Simulation summary

Formula & Space group & Functional & Result \\
\hline
Cs$_4$Fe$_3$I$_5$O$_{24}$ & P2/m, no. 10 & r²SCAN+U & shear modulus 61 GPa; Young's modulus 150 GPa \\
NiFeVO$_5$ & C2/c, no. 15 & a learned potential, on a structure that the potential relaxed and DFT didn't & volume by a learned potential, on a structure that it relaxed and DFT didn't 11.82 Å³ per atom; formation energy by a learned potential, on a structure that it relaxed and DFT didn't -1.869 eV per atom; energy above rivals by a learned potential, on a structure that it relaxed and DFT didn't 60 meV per atom \\